DFT results

1. TaVSbTe6 (P-1): r2SCAN+rVV10 (remark: the magnetic order is undecided) maximum atomic magnetic moment μ_max 2.00 Bohr magnetons, spontaneous magnetization 0.09 T, magnitude of the spin polarisation P at the Fermi energy 2 %, energy of the lowest non-ferromagnetic order relative to the ferromagnetic state 2 meV per magnetic atom
2. Pt2TiO6 (P2/m): HSE06 hybrid DFT magnetic moment 0.00 μ_B/atom
3. Mn9Ga5Al2 (P4/mmm): r2SCAN meta-GGA maximum atomic magnetic moment μ_max 3.85 Bohr magnetons, spontaneous magnetization 0.00 T, magnitude of the spin polarisation P at the Fermi energy 0.00 %, energy of the lowest non-ferromagnetic order relative to the ferromagnetic state -73 meV per magnetic atom
4. Al2NbVTe6 (P-1): r2SCAN+rVV10 magnetic moment 0.03 μ_B/atom
5. P4O9 (Pnma): r2SCAN+rVV10 heat of formation -2.05 eV per atom
6. YCrNbO6 (Pna21): r2SCAN+U mass density 5.34 g cm⁻³, energy above the convex hull of competing phases 60 meV per atom
7. W4Tc (R-3m), (01-18) surface: r2SCAN meta-GGA surface energy per unit area 3.51 J/m²
8. BiSnTe3 (P-31m): r2SCAN+rVV10 V/N 36.1 Å³ per atom
9. Nb3In6Si (P4bm): r2SCAN meta-GGA mass density 7.38 g cm⁻³, energy above the convex hull of competing phases 160 meV per atom, cohesive energy E_c 3.94 eV per atom, D(E_F) 0.54 per eV per atom
10. Ru2OBr2Cl4 (C2/m): r2SCAN+rVV10 calculated band gap E_g 0.65 eV
11. RhPd2 (Immm): r2SCAN meta-GGA heat of formation 0.06 eV per atom
12. YSi5 (Immm): r2SCAN meta-GGA magnetic moment 0.00 μ_B/atom
13. MgBeH4 (Cmcm): r2SCANh calculated band gap E_g 4.23 eV
14. Mn2GeTaSe6 (Pm): r2SCAN+rVV10 calculated band gap E_g 0.00 eV
15. Ta2Fe3Co (P63/mmc): r2SCAN meta-GGA V/N 13.3 Å³ per atom
16. BeV3N4 (P63mc): r2SCAN meta-GGA heat of formation -1.21 eV per atom